## FeYGe<sub>2</sub> in R-3m, (11-20) facet, 6.0 Å slab
HSE06 hybrid DFT results
remark: not the ground state; doubtful
work function φ: 4.00 eV

## NiPd<sub>9</sub>Fe<sub>2</sub> in P4/mmm, neutral nickel vacancy, relative to the pure elements, supercell of 48 atoms
r2SCAN meta-GGA results
defect formation energy: 0.92 eV

## CoFe<sub>3</sub>Mn in Imm2
HSE06 hybrid DFT results
mean density of states in a window of roughly ±0.2 eV centred on E<sub>F</sub>: 0.348 states/eV per atom
spin polarization P close to the Fermi level: -44.25 %
largest atomic spin magnetic moment: 3.522 μB

## Ruddlesden-Popper SnBa<sub>2</sub>O<sub>4</sub> in I4/mmm, beryllium at the tin position, 1 of 5 replaced
DFT (PBEsol) results
total spin moment per cell: 2 μB
largest atomic spin magnetic moment: 0.372 μB